{"compound": "MgIn2SnN4", "space_group": "I-4", "system": "(110) surface", "method": "r2SCAN+rVV10", "remark": "may be polar", "surface energy σ [J/m^2]": 1.9}
{"compound": "O4PbSn2", "space_group": "P42/mbc", "method": "r²SCAN", "mass per unit volume [g/cm^3]": 6.73, "ΔE vs. competing phases [meV/atom]": 419, "energy of cohesion [eV/atom]": 4.14}
{"compound": "Ca3GaO", "space_group": "Pm-3m", "system": "(100) surface", "method": "PBEsol", "surface energy σ [J/m^2]": 0.8}
{"compound": "Be7Pd8Zn", "space_group": "Pm-3m", "method": "r²SCAN", "formation energy [eV/atom]": -0.5}
{"compound": "SiTe6Ti2", "space_group": "P-31m", "method": "r2SCAN+rVV10", "compression modulus [GPa]": 33}
{"compound": "InLuSe2", "space_group": "R-3m", "method": "HSE06", "computed VBM–CBM gap [eV]": 0.9}
{"compound": "AlO6Sc2Y", "space_group": "Cmc21", "method": "r²SCAN", "compression modulus [GPa]": 158}
{"compound": "CaCu5-type Cu5Sr(0001) surface", "method": "r²SCAN", "remark": "on the SrCu2 side of (0001), N next to Sr, H to Cu and Sr", "r2SCAN activation energy for NH3 dissociation from the gas phase [eV]": 0.45, "energy barrier for NH3 dissociation from the molecularly adsorbed state (r²SCAN) [eV]": 1.07, "ETS(NH3 dissociation, r²SCAN) [eV]": 0.45}
{"compound": "Ca3Ga8MgO16", "space_group": "Pm", "method": "r²SCAN", "volume [Å³/atom]": 10}
{"compound": "Ba38O39", "space_group": "I4/m", "method": "r²SCAN", "remark": "the magnetic order is undecided", "total magnetic moment per atom [Bohr magnetons per atom]": 0.0}
{"compound": "Al2Hf2Os3", "space_group": "I4/mmm", "method": "r²SCAN", "compression modulus [GPa]": 226}
{"compound": "Hf29Sn18", "space_group": "R32", "system": "non-spin-polarized", "method": "r²SCAN", "volume [Å³/atom]": 22}
{"compound": "In3LuO6", "space_group": "P1", "method": "r²SCAN", "compression modulus [GPa]": 167}
{"compound": "Sb4Sc5Te", "space_group": "Immm", "method": "r2SCAN+rVV10", "mass per unit volume [g/cm^3]": 5.55, "ΔE vs. competing phases [meV/atom]": 5, "energy of cohesion [eV/atom]": 4.67, "density of states at the Fermi energy [per eV per atom]": 0.25}
{"compound": "N2Na2Th", "space_group": "P-3m1", "method": "HSE06", "computed smallest direct band-gap energy Eg,dir [eV]": 3.17, "computed band-gap energy (incl. SOC) [eV]": 2.71}
{"compound": "O4Sr2Ta", "space_group": "I4/mmm", "method": "r²SCAN", "compression modulus [GPa]": 145}
{"compound": "Bi2F4S(010) surface", "space_group": "Cmcm", "method": "band alignment in G0W0 (on r2SCAN's bands)", "remark": "the crystal distorts in a learned potential", "G0W0 ionization potential [eV]": 8.48, "EA (G0W0, most stable surface) [eV]": 5.32}
{"compound": "F6Na2Rh", "space_group": "P-31m", "method": "HSE06", "computed VBM–CBM gap [eV]": 2.4}
{"compound": "O6Pa2Sn", "space_group": "P-1", "method": "r2SCAN+rVV10", "computed VBM–CBM gap [eV]": 1.6}
{"compound": "O7Ti6", "space_group": "P43212", "method": "r²SCAN", "volume [Å³/atom]": 11}
{"compound": "K6Mo2O9", "space_group": "P-3m1", "method": "r²SCAN", "volume [Å³/atom]": 21}
{"compound": "Hf9In4N6(0001) surface", "space_group": "P-3m1", "system": "slab: large", "method": "BEEF-vdW, on RPBE's structures", "BEEF-vdW hydrogen adsorption energy E_ads [eV]": 0.27}
{"compound": "AgIMn14S14", "space_group": "I-4", "method": "HSE06", "total magnetic moment per atom [Bohr magnetons per atom]": 0.0}
{"compound": "N6Y2Zr3", "space_group": "C2/m", "method": "r²SCAN", "computed VBM–CBM gap [eV]": 0.9}
{"compound": "As8Co4Zr7", "space_group": "F-43m", "method": "r²SCAN", "computed VBM–CBM gap [eV]": 0.6}
{"compound": "Al17C18CoZr36", "space_group": "Amm2", "method": "r²SCAN", "remark": "the magnetic order is undecided", "total magnetic moment per atom [Bohr magnetons per atom]": 0.0}
{"compound": "Al4RhRu3Sc2", "space_group": "P4/mmm", "method": "r²SCAN", "total magnetic moment per atom [Bohr magnetons per atom]": 0.0}
{"compound": "Pt5AgSn2", "space_group": "P4/mmm", "method": "r²SCAN", "volume [Å³/atom]": 17}
{"compound": "GeLu2Tc3", "space_group": "P63/mmc", "method": "r²SCAN", "total magnetic moment per atom [Bohr magnetons per atom]": 0.0}
{"compound": "cinnabar-type HgSe", "method": "the study of doping limits (r2SCAN+rVV10, against HSE06's band edges)", "lowest Fermi level attainable by p-type doping, referenced to the VBM [eV]": -0.17, "n-type doping limit below the conduction band minimum [eV]": -0.07}
{"compound": "FeMoP(11-21) surface", "space_group": "P-62m", "method": "RPBE", "energy of nitrogen adsorption with the revised Perdew–Burke–Ernzerhof (RPBE) functional [eV]": -1.00}
{"compound": "Cd2CuMnS4(102) surface", "space_group": "I-42m", "method": "r²SCAN", "surface energy σ [J/m^2]": 0.5}